Ba on Al's site in InAlP2 (P-4m2) was studied in DD-RSH-CAM, where its Ba–P nearest-neighbour bond length for charge +2 equals 3.00 Å, its magnitude of the Ba displacement from its lattice site for defect charge +2 equals 0.86 Å, its Ba–P nearest-neighbour bond length for charge 0 equals 2.89 Å, its magnitude of the Ba displacement from its lattice site for defect charge 0 equals 0.64 Å, its Ba–P nearest-neighbour bond length for charge -1 equals 2.93 Å and its magnitude of the Ba displacement from its lattice site for defect charge -1 equals 0.60 Å.
An I interstitial defect in NiSi (Pnma) (preferred site: substitutional I_Si with a Si_Ni antisite and an off-lattice Ni, nearest neighbours of I: 5 Ni, 3 Si, μ_I from I2(g)) was studied in r²SCAN (remark: not checked against measurements; the lowest interstitial has a host atom off its site, which may take a high barrier to reach; the small cell strains the interstitial, raising its energy), where its solution energy E$_{sol}$ excluding zero-point energy equals 6.89 eV and its dissolution energy including zero-point vibrational energy equals 6.91 eV.